Computed values

[DFT (r2SCAN)] K2Te5 (space group No. 12): formation enthalpy = -0.63 eV atom⁻¹